Simulation summary

According to PBE, D022 VAl₃ has a calculated band gap of 0.0 eV.